NaFe₁₁O₁₇ in Cm, No. 8
functional: r2SCAN
total magnetic moment per atom: 0.17 μ_B/atom

TiMoCo₄ in R-3m, No. 166
functional: r2SCAN
remark: doubtful
DOS within ~0.4 eV of E_F: 1.109 states/eV per atom
spin polarisation near the Fermi level: -25.65 %
largest on-site spin moment: 1.748 μ_B

ordered Na₀.₅Li₀.₅NbO₃ in R3, No. 146, +0.8% biaxial strain in the (0001) plane
functional: PET-OMAD-S+D3(BJ) (machine-learned potential)
V/N: 11.6 Å³ per atom

ordered Ta₀.₅Nb₀.₅C in R-3m, No. 166
functional: PBE
V/N: 11.2 Å³ per atom

Mn₃SSe₂ in C2/m, No. 12
functional: LDA
remark: doubtful: it includes the strain energy of another functional's geometry
ΔE_f: -0.12 eV atom⁻¹

Co₄InZn in P-6m2, No. 187
functional: LDA
ΔE_f: 0.24 eV atom⁻¹

ordered Sn₀.₅Ge₁.₅SiN₄ in Pm, No. 6, +1.6% biaxial strain in the (001) plane
functional: HSE06@PBE
computed bandgap energy: 3.48 eV

LaBaPI₂ in P-6m2, No. 187, at 6 GPa
functional: rVV10
remark: doubtful: the gap is so narrow that the bands may be crossed or inverted
computed minimum direct band gap: 0.152 eV

TiNbRu₄RhAl₃ in Amm2, No. 38
functional: PET-OMat-S (machine-learned potential)
bulk modulus B_0: 203 GPa

SnSiO4 in Cmmm, +0.75% biaxial strain in the (001) plane
functional: PBE
unit-cell parameter a: 6.375 angstrom
unit cell dimension b: 6.555 angstrom
c: 2.965 angstrom
mass per unit volume: 5.651 g/cc
mean nearest-neighbor separation: 1.861 angstrom
shortest Sn–neighbor distance in the first coordination shell: 2.037 angstrom

ZrNbMoN3 in P21/m
functional: MACE-MPA-0 (machine-learned potential)
remark: doubtful: it relaxed to a cell whose proportions differ from the given one's by over 8%
ΔE_f: -0.98 eV atom⁻¹

GaBP₂ in P3m1, No. 156, -1.6% biaxial strain in the (0001) plane
functional: PBEsol
V/N: 15.1 Å³ per atom

CsLuTi2O6 in P4/mmm
functional: PBE
remark: doubtful
computed bandgap energy: 1.48 eV

Al5InGa2Sb2As6 in Pm, +1% uniaxial strain along [010]
functional: MACE-MPA-0 (machine-learned potential)
strain energy per atom: 0.585 meV atom⁻¹
stress along the uniaxial loading direction (positive for tension): 0.728 GPa

ordered W₀.₅Mo₀.₅N in P-3m1, No. 164, +0.8% biaxial strain in the (0001) plane
functional: PBEsol
V/N: 10.0 Å³ per atom

SnPtS₄ in P3m1, No. 156
functional: PBE+D3(BJ)
C33: 33.01 GPa
C44: 12.55 GPa
Poisson's ratio (Hill): 0.246

Ge5SiN8 in I-4, +1% biaxial strain in the (001) plane
functional: PBEsol
strain energy per atom: 1.797 meV atom⁻¹
mean in-plane normal stress in the tension-positive convention: 2.648 GPa

GeSSe, 2D slab
functional: PET-OMat-S (machine-learned potential)
ΔE_f: -0.16 eV atom⁻¹

ordered SnS₁.₂₅Se₀.₇₅ in Cm, No. 8, Cm order with 33% unlike pairs
functional: PBE+D3(BJ)
ΔE_f: -0.46 eV atom⁻¹

ordered Mg₀.₅Zn₀.₅Se in P3m1, No. 156
functional: PET-MAD-S 1.6 (machine-learned potential)
C44: 17.64 GPa

ordered TlCuCl₁.₅Br₁.₅ in Cm, No. 8
functional: PBE
remark: doubtful: it includes the strain energy of another functional's geometry
ΔE_f: -0.62 eV atom⁻¹

ordered MoS₀.₂₅Se₁.₇₅ in P3m1, No. 156, -1% biaxial strain in the (0001) plane
functional: HSE06@PBE
computed bandgap energy: 1.06 eV

Mn₂NiMgAl₄ in Pmmm, No. 47
functional: PBE
ΔE_f: -0.22 eV atom⁻¹

Al5P2As3 in R3m, -1% biaxial strain in the (0001) plane
functional: GFN1-xTB (tight binding)
V/N: 21.2 Å³ per atom

A15 V3Si in Pm-3n, +1.5% biaxial strain in the (001) plane
functional: r2SCAN
strain energy per atom: 2.906 meV atom⁻¹
mean in-plane normal stress in the tension-positive convention: 3.771 GPa

MgSnS₂ in P4mm, No. 99
functional: rev-vdW-DF2
conduction-band effective mass: 0.36 m₀

Ge₅C in P-62m, No. 189
functional: LDA
DOS within ~0.4 eV of E_F: 0.050 states/eV per atom

dirubidium trisulfide in Cmc2₁, No. 36, on the lattice of Cs2S3
functional: HSE06@PBE
computed minimum direct band gap: 2.467 eV

ScMnO₃ in R-3c, No. 167
functional: MACE-MPA-0 (machine-learned potential)
remark: without LO-TO splitting
ω_max(Γ): 556 1/cm

Sn2GeSi5 in R3m, +1% biaxial strain in the (100) plane
functional: PBE
V/N: 25.0 Å³ per atom

CaMnO₂ in I4₁/amd, No. 141
functional: LDA (VWN)
computed bandgap energy: 1.01 eV

2H-carborundum in P6₃mc, No. 186, +2.4% biaxial strain in the (10-10) plane
functional: AM05
reciprocal of the direction-averaged inverse hole effective mass: 0.654 m₀
strain energy per atom: 19.83 meV atom⁻¹
mean in-plane normal stress in the tension-positive convention: 12.14 GPa
observed: unstrained SiC (alpha, wurtzite, P63mc): hole mass = 1 m_e (300 K)